DFT results

Calculations on gaseous FeF(CO)4 (name: tetracarbonylfluoroiron) with ωB97X-D3(BJ) yield a lowest Hirshfeld spin population on one carbonyl ligand of -0.02 and a highest Hirshfeld spin population on one carbonyl ligand of 0.02.